First-principles data

1. freestanding Hf0.5Zr0.5O2 membrane with (-111) faces and 6 cation layers, derived from the monoclinic P21/c polymorph, Hf and Zr in alternate planes, with 2 H2O taken up on each face, doped with 1 Ge for Hf per 44 Å² cell, dopants in the middle layers: r2SCAN+rVV10 (remark: not checked against measurements; sensitive to the arrangement of H) average bond-vector distortion on doping, cation layer 1 counted from the higher-vacuum-level face of the undoped film 0.03 Å, average bond-vector distortion on doping, cation layer 2 counted from the higher-vacuum-level face of the undoped film 0.05 Å, average bond-vector distortion on doping, cation layer 3 counted from the higher-vacuum-level face of the undoped film 0.11 Å, average bond-vector distortion on doping, cation layer 4 counted from the higher-vacuum-level face of the undoped film 0.22 Å, average bond-vector distortion on doping, cation layer 5 counted from the higher-vacuum-level face of the undoped film 0.09 Å, average bond-vector distortion on doping, cation layer 6 counted from the higher-vacuum-level face of the undoped film 0.04 Å
2. gas-phase reaction Cu(nacnac)(PH3) → Cu(nacnac) + PH3, nacnac: N,N'-dimethyl-2,4-pentanediiminato: a collision-limit estimate on PBE0-D3(BJ) (remark: not checked against measurements) upper bound on log10(k∞/s⁻¹) at 200 °C 5.0, upper bound on log10(k∞/s⁻¹) at 300 °C 7.2, upper bound on log10(k∞/s⁻¹) at 400 °C 8.7
3. individual Cu adatom at the Zr(0001) B-step with triangular microfacets: transition-state theory on r2SCAN+rVV10 with PBEsol's prefactor (remark: this method missed its lab check on barriers; the slab's magnetism may be an artefact; the prefactor is assumed, and may be tenfold off) step-edge exchange rate per path for adatom descent at 25 °C 1.4e+07 s⁻¹, step-edge exchange rate per path for adatom descent at 100 °C 1.5e+08 s⁻¹, step-edge exchange rate per path for adatom descent at 250 °C 2.2e+09 s⁻¹, step-edge exchange rate per path for adatom descent at 400 °C 9.7e+09 s⁻¹
4. periclase (MgO), F–vacancy defect pair (FO–VMg), charge +2, spin 3/2, about C2v symmetry, nucleus: O with 6 Mg at 2.08 to 2.14 Å, 5.12 Å from the atom with the most spin, mean of 2 alike: PBEsol on HSE06 geometries (remark: HSE06, which gave the structure, may spread the hole too far) isotropic hyperfine interaction with the oxygen-17 nucleus -0.38 MHz, anisotropic part b of the ¹⁷O hyperfine interaction (A∥ = a_iso + 2b) -1.88 MHz, ¹⁷O nuclear quadrupole coupling e²Qq/h -0.64 MHz, Voronoi spin population of the atom 0.044 electrons
5. amorphous In-Ga-Zn-O (In:Ga:Zn = 3:1:2), In atom (bonded to 5 O; 3.05 Å from the defect) at an O vacancy (charge +2; the missing O was bonded to 2 In and 1 Zn; nearest metals Zn at 2.2 Å, In at 2.6 Å, In at 2.6 Å, Zn at 2.9 Å and In at 3.1 Å): HSE06 on r2SCAN geometries (remark: such values missed their lab check, which had only other elements; a learned potential made the glass) ¹¹⁵In nuclear quadrupole coupling constant (C_Q) 216 MHz
6. reaction Si2H6* + I* → SiH3SiH2* + HI* on Mo/Si-terminated tetragonal MoSi2(110): harmonic transition-state theory on r2SCAN+rVV10//rev-vdW-DF2 (remark: the same calculation in rev-vdW-DF2 missed its lab check on barriers; an adsorbate has partly split) 200 °C forward rate constant per site at unit coverages, log10(k/s⁻¹) 0.7, 300 °C forward rate constant per site at unit coverages, log10(k/s⁻¹) 2.9, 400 °C forward rate constant per site at unit coverages, log10(k/s⁻¹) 4.4, log10 of the site-normalized backward rate constant in s⁻¹ at unit coverages, 300 °C 9.9
7. amorphous In-Ga-Zn-O (In:Ga:Zn = 5:1:6), In atom (bonded to 5 O; 2.89 Å from the defect) at an O vacancy (charge 0; the missing O was bonded to 3 In and 1 Zn; nearest metals Zn at 1.6 Å, In at 2.1 Å, In at 2.3 Å, In at 2.8 Å and In at 2.9 Å): DFT (r2SCAN) (remark: such values missed their lab check, which had only other elements; a learned potential made the glass) ¹¹⁵In nuclear quadrupole coupling constant (C_Q) -155 MHz, asymmetry parameter of the nuclear quadrupole interaction 0.86
8. bare (111) face of Cu2O, Cl atom (in Cl2HSi; bonded to Si) of reacted SiHCl3 (split into Cl2HSi (on Cu and O) and Cl (on Cu)), at a coverage of 0.81/nm²: PBEsol ΔSCF on r2SCAN+rVV10 geometries (remark: not checked against measurements; another termination may be more stable; the surface is metastable, as it has a lower form; includes a rearrangement of the slab; other products may be lower; less sure, as electrons probably drifted into a level that the hole pulls down) Cl 2p3/2 core-electron binding energy shift (ΔCEBE) relative to Cl bound to Si in an isolated SiHCl3 molecule -1.04 eV
9. conversion of surface-bound HCHO to surface-bound HCO and one H adatom on Mo(110) with acac preadsorbed at an areal density of 2.3 nm⁻², 1.75 nm² cell, acac: acetylacetonate: harmonic transition-state theory on optB88-vdW//rev-vdW-DF2 (remark: the same calculation in rev-vdW-DF2 missed its lab check on clean surfaces' barriers; the layer has a lower arrangement that the search missed) log10 k_fwd (s⁻¹) at 200 °C 12.0, log10 k_fwd (s⁻¹) at 300 °C 12.2, log10 k_fwd (s⁻¹) at 400 °C 12.4
10. hexagonal GaN (P63mc) with Sn substituting for 6.25% of the N atoms (2.7×10²¹ cm⁻³), neutral dopants arranged periodically, fixed undoped r2SCAN cell, without spin-orbit interaction: HSE06 on r2SCAN geometries (remark: not checked against measurements) calculated mean energy of the third-lowest minority-spin impurity band in the gap (above the valence band edge) 3.16 eV, calculated bottom of the third-lowest minority-spin impurity band in the gap (above the valence band edge) 2.16 eV, calculated top of the third-lowest minority-spin impurity band in the gap (above the valence band edge) 3.92 eV, filling of the third-lowest minority-spin impurity band in the gap 22 %, share on Sn of the third-lowest minority-spin impurity band in the gap 37 %, share on Sn's neighbors of the third-lowest minority-spin impurity band in the gap 28 %
11. an extra Rh atom in amorphous SrTiO3, charge +2, mean over cells' lowest sites: DFT (r2SCAN) (remark: a learned potential made the glass) QTAIM charge of Rh 0.88 e, spin moment of the whole cell (N↑ − N↓) 1 μ_B
12. Ga2O3 in the amorphous phase, Ga atom (bonded to 4 O; 3.77 Å from the defect) at interstitial H (charge +1; as a hydroxyl; nearest metals Ga at 2.4 Å, Ga at 2.5 Å, Ga at 2.7 Å, Ga at 3.0 Å and Ga at 3.5 Å): DFT (r2SCAN) (remark: not checked against measurements; a learned potential made the glass; includes a lasting rearrangement of the glass; without the cell's charged background, about 0.2 eV higher per unit of positive charge; with the core hole its sign may differ) initial-state chemical shift of the Ga 1s binding energy from its mean in the defect-free film -0.30 eV, change in the atom's initial-state Ga 1s binding energy on introducing the defect 0.10 eV
13. Ag substituting for Rh at the Σ3 (111)[1-10] symmetric tilt grain boundary in RhAl with the CsCl structure, most stable site, solute coverage of 1 atom per 0.61 nm²: DFT (r2SCAN) r_min(Ag–Al) measured from the solute 2.80 Å, r_min(Ag–Rh) measured from the solute 3.09 Å, Voronoi volume VV of solute Ag 17.2 Å³
14. Al(CH3CH(CH2)CH3)2(Me-amd) adsorbed on Al-terminated NiAl(100), Me-amd: N,N'-dimethylacetamidinate: detailed balance with unit sticking on optB88-vdW//rev-vdW-DF2 (remark: the same calculation in rev-vdW-DF2 missed its lab check on binding energies; some starts fell apart, so it may be short-lived) common logarithm of the desorption rate coefficient k_des in s⁻¹ at 200 °C -11.8, common logarithm of the desorption rate coefficient k_des in s⁻¹ at 300 °C -5.9, common logarithm of the desorption rate coefficient k_des in s⁻¹ at 400 °C -1.7
15. a single Ni adatom on Ag(111) under 3% of biaxial compression: RPBE (remark: the same calculation in r2SCAN+rVV10 missed its lab check on metal adatoms) adatom adsorption energy E_ads (gas-phase atom as zero, negative if bound) -1.984 eV
16. bare W(110), Si atom (in C5H13O2Si; bonded to 2 O and C, and to W of the surface) of reacted Si(nPr)(OMe)3 (split into C5H13O2Si (on W) and CH3O (on W)), coverage 0.67 per nm²: r2SCAN ΔSCF on r2SCAN+rVV10 geometries (remark: its lab check passed, but had no case like this; other products may be lower) Si 2p3/2 core-level binding energy relative to EF (calibrated against one experimental peak) 100.81 eV
17. YAG (Y$_3$Al$_5$O$_{12}$), bismuth-on-aluminum substitution, Wyckoff 16a site with 6 O neighbours, mean distance 1.92 Å, chemical potentials set to the elemental phases: rev-vdW-DF2 with HSE06 band edges (remark: not checked against measurements) formation energy with the Fermi level at midgap 7.18 eV, favored charge state for the Fermi level at the gap center 0.00 e
18. AlN(0001) with a 3:4 ratio of adsorbed F to top-layer Al, surface F atom (bonded to Al, and to Ga of the adsorbate; 0.1 Å below the adsorbate-free surface's top heavy atom) beside intact adsorbed GaMe3, at a coverage of 1.00/nm²: r2SCAN+rVV10 (remark: the slab has an unscreened polarization field; at best metastable, as a reacted form is lower; a bond of the surface opens) d_F-Al 1.72 Å, F–Ga bond length to the adsorbate 1.97 Å
19. elementary step Ta(CH3O)2(NH2)(ad) → Ta(CH3O)2(ad) + NH2(ad) on ε-TaN(10-11) terminated by N atoms: rev-vdW-DF2 r(Ta···N) of the scissile bond in the transition structure 3.42 Å, magnitude of the TS imaginary frequency with the slab atoms held fixed 131 cm^-1, net adsorbate charge at the transition state from Bader analysis -0.01 e, ZPE correction to the forward barrier -0.07 eV
20. α-GaN, Ca–Be defect pair (Ca(Ga)–Be(i)), charge +1, atom: N with 1 Be at 1.59 Å, 3 Ga at 1.98 Å and 1 Ca at 2.29 Å, 1.6 Å from the defect: DFT (r2SCAN) ground-state partial charge on nitrogen from Bader analysis -1.89 e, change in N Bader charge relative to the perfect crystal -0.28 e
21. Ge4Se3S (space group P-1, #2), Sb atom occupying a S lattice site (SbS), chemically ordered alloy: r2SCAN+rVV10 with HSE06 band edges (remark: a further charge may be stable; this method missed its lab check) maximum stable charge state 0.00 e, lowest thermodynamically stable charge state -1 e
22. an extra Cr atom in hydrogenated amorphous silicon nitride (SiN:H) with 20% H, charge +2, Fermi level at mid-gap, mean over cells' lowest sites: PBEsol on r2SCAN geometries (remark: not checked against measurements; the glass is a bond-switching model; the guest binds to a flaw of the glass in some cells) insertion energy relative to bulk Cr 2.66 eV, solution energy with a gas-phase Cr atom as reference -2.09 eV
23. polar o-phase (Pca21) Hf0.5Zr0.5O2 (111) layer between two grounded Ir (111) contacts, 6 cation planes thick, ordered alloy, fcc Ir strained to fit the film, abrupt single-domain model, polarization counted from cubic fluorite, polarized from bottom to top, with one O vacancy just above cation plane 1 from the bottom (by its place in the cubic fluorite), on a site that is fourfold in the bulk, one per 45 Å², neutral cell: PBEsol on r2SCAN+rVV10 geometries (remark: not checked against measurements; includes a local reversal of the film's polarization) uncorrected vacancy formation energy referenced to O2 at 0 K 3.65 eV
24. threefold-coordinated In atom (two P neighbors, one O neighbor, one dangling bond) near the Al2O3/In-terminated InP(001) interface, 0.4 Å into the InP from interface 2, the lower cation-terminated (001) face of InP against Al2O3, total charge 0, reaction: In-H + H′2 → In-H′ + HH′: HSE06 + transition-state theory with a kT/h prefactor (remark: one path at one site in one model; not checked against measurements) log10 of the ZPE-corrected forward rate constant in s⁻¹ at 125 °C 4.4, log10 of the ZPE-corrected forward rate constant in s⁻¹ at 400 °C 8.1
25. Ge(110), with one H on each top Ge atom, etch step (*Ge)(*GeH)Ge(OH)2 + H2O(g) → (*GeH)Ge(OH)3 + *GeH (H2O breaking the Ge-Ge back bond; once the site has reacted with 1 H2O), 1.36 nm² cell: r2SCAN+rVV10 (remark: its k-points omit Γ, so the gap may be too wide) energy of the highest occupied state of the initial slab, referenced to vacuum -5.01 eV, pre-reaction lowest unoccupied energy level of the slab with respect to vacuum -2.98 eV
26. amorphous In-Zn-O with In:Zn = 2:1, O atom (bonded to 4 In at 2.06 to 2.30 Å), quenched, defect-free, sample ID 7: r2SCAN with semicore states (remark: such values missed their lab check; a learned potential made the glass) ¹⁷O quadrupolar coupling constant C_Q 1.83 MHz
27. N2O adsorbed on the Rh(111) surface precovered with 9.9 × 10^14 O atoms/cm², A = 1.01 nm²: RPBE//rev-vdW-DF2 (remark: the same calculation in rev-vdW-DF2 missed its lab check on clean surfaces; the search may have missed a lower arrangement of the layer) ΔE_ads (negative for stable adsorption) 0.12 eV
28. rutile TiO2 (space group P4_2/mnm, #136), Ru atom occupying a Ti lattice site (RuTi), charge +3, spin 1/2, about Cs symmetry, nucleus: Ru with 6 O at 1.74 to 2.13 Å, part of the defect and with the most spin: DD-PBE0 on HSE06 geometries (remark: transition-metal guests' couplings missed their lab check; the orbital term is left out, and may be large) ¹⁰¹Ru Fermi-contact hyperfine parameter 62.8 MHz, b(¹⁰¹Ru) [A∥ = a + 2b] 31.4 MHz
29. amorphous HfO2 film on amorphous In3GaZn2O8, Ga atom (bonded to 1 H at 1.69 Å and 3 O at 1.79 to 1.85 Å; bonded to the added H; 1.0 Å into the amorphous In3GaZn2O8 from the interface) at an O vacancy with added 2 H (charge +2; 0.4 Å into the amorphous In3GaZn2O8 from the interface) in a stack: r2SCAN ΔSCF on HSE06 geometries (remark: atoms' shifts narrowly missed their lab check; one small model of the interface) change in the same atom's Ga 2p binding energy on introducing the defect 0.94 eV
30. InGaZnO4 (R3m) containing 1.4×10²¹ cm⁻³ of As_Ga defects (11.1% of Ga sites), gallium and zinc occupying different crystal layers, neutral dopant superlattice, r2SCAN cell parameters of the undoped host, site symmetry m (Cs), SOC excluded: HSE06 on r2SCAN geometries (remark: not checked against measurements; another form is close in energy, and other methods may prefer it) calculated HOMO–LUMO gap of the doped supercell over the sampled k-points 1.799 eV
31. product complex of the gas-phase ligand exchange Ru(acac)3 + BH3 → RuH(acac)2 + BH2OC(CH3)(CHC(CH3)(O)), doublet; acac: acetylacetonate: ωB97X-D3(BJ) entropy relative to the separated reactants at 298 K and 1 bar -148.9 J/(mol K), net charge of the first reactant fragment from Hirshfeld population analysis 0.23 e, fragment spin population of reactant 1 1.01
32. fluorinated wurtzite ZnO(10-10) with 11.9 F/nm², ligand transfer F* + GeCl4 → Cl* + GeFCl3, which hands Cl to a top Zn atom (originally bonded to 4 F and 1 O), cell area 1.34 nm²: r2SCAN+rVV10 (remark: not checked against measurements; the surface is metastable, as it has a lower form) ΔE_min of the bound states found relative to the separated reactants -1.24 eV, reaction energy from the most strongly bound state found to the separated products 0.78 eV